DFT results

Calculations on BuOH adsorbed on W(110), with half a layer of O in threefold hollows (2×1) (0.88 intact molecules per nm²) with vdW-DF2 yield a shortest bond from adsorbate O to surface W of 2.36 Å.